Formula & Symmetry & Theory & Calculated minimum direct energy gap [eV] \\
\hline
Cu3In2AlO6 & C2/m & r2SCAN & 1.677 \\